Calculated properties

matlockite-type EuOCl, neutral interstitial Li atom, 24-atom cell
functional: GGA-PBEsol
electronic density of states near the Fermi level (within about 0.4 eV): 1.773 states/eV per atom
spin polarization P close to the Fermi level: 100 %
total spin moment ms of the cell: 49 μB
max. atomic spin moment ms: 6.130 μB

CaCoMnGe₂ (I4̄m2, tetragonal), (100) surface, 7.9 Å film
functional: DFT-LDA
magnetization M: 0.55 μ_B/atom

Ba₄Zn₂Bi₃Sb (Cm, monoclinic)
functional: HSE
ρ: 6.233 g cm⁻³
average distance from each atom to its closest neighbor: 3.118 Å
cell parameter a: 18.20 Å
cell parameter along the b axis: 4.868 Å
length of lattice vector c: 8.592 Å
conventional unit cell angle β: 90.16 deg

LiFeTi₂O₆ (R3, rhombohedral), neutral O vacancy (site 2 of 2), 40-atom cell
functional: HSE
remark: not the ground state
calculated HOMO-LUMO energy gap ΔEHL: 0.726 eV
total spin moment ms of the cell: 18 μB
max. atomic spin moment ms: 4.151 μB

Ba₄SnF₁₀ (I4/m, tetragonal)
functional: SevenNet-l3i5 (machine-learned potential)
remark: without LO-TO splitting
highest optical phonon frequency at Γ: 301 cm-1

Ti3TaPt2Al6 (Imm2), neutral Ti-on-Al antisite (site 4 of 6), 24-atom cell, from the pure elements
functional: GGA-PBEsol
energy of formation: 0.82 eV

vacancy-ordered double perovskite Cs2SnBr6 (Fm-3m)
functional: GGA-PBEsol
optical birefringence (extraordinary minus ordinary): 0.000

Ge₁₃Si (R3, rhombohedral), substitutional Sn impurity at the Ge site (site 5 of 5), 1 in 52
functional: PBEsol+D3
remark: doubtful: it includes the strain energy of another functional's geometry
substitution energy E_sub: 0.24 eV